crystal, symmetry, system, method, remark, result
W₂SrO₆, "C2/m, #12", "(010) face, 17.6 Å film", r2SCAN+rVV10, -, ionization energy 6.25 eV
Pd₃MgCa₂As₄, "P4̄m2, #115", "platinum dopant on a palladium site (PtPd) (4-fold site), 1 in 12", TM, -, D(E) averaged from about 0.4 eV below to about 0.4 eV above EF 0.363 states/eV per atom
Pb₂MgSe₃, "P3̄m1, #164", "sulfur dopant on a selenium site (SSe) (site 3 of 4), 1 in 18", DFT-HSE06, -, calculated widest gap in the density of states around EF 0.666 eV; calculated HOMO-LUMO energy gap ΔEHL 0.666 eV
Al₃Co₂Mn, "P4/mmm, #123", "(110) face, 4.0 Å film", DFT-PBEsol, -, work function Φ 4.74 eV
GaIn₂As₂Sb, "I4̄m2, #119", "(100) face, 8.6 Å film", DFT-HSE06, -, calculated E_gap 1.12 eV
InRh₂La₂, "Cmce, #64", -, SevenNet-l3i5 (machine-learned potential), doubtful: it relaxed to a cell whose proportions differ from the given one's by over 8%, ΔHf -0.75 eV per atom
Ga₄In₃Sb₇, "P1, #1", -, DFT-r2SCAN, -, unit-cell parameter a 4.462 Å; b 7.725 Å; unit-cell parameter c 13.41 Å
zinc(II) oxide, "I4/m, #87", "(110) face, 17.4 Å film", DFT-PBEsol, -, surface energy σ 0.52 J m-2
AlCoTi, "Cmcm, #63", "(001) face, 10.0 Å film", HSE12, -, work function Φ 4.14 eV
Sc2SbSe, P-6m2, -, DFT-r2SCAN, -, average volume per atom 23.4 Å^3/atom
Al₂IrHf, "Cmcm, #63", "(010) face, 4.8 Å film", r2SCAN+SOC, doubtful: it includes the strain energy of another functional's geometry, surface energy σ 2.05 J m-2
pyrite-type platinum dinitride, -, "manganese dopant on a platinum site (MnPt), 6.25% Mn", DFT-r2SCAN, -, cell spin magnetic moment 3 Bohr magnetons; maximum spin magnetic moment on a single atom 3.049 Bohr magnetons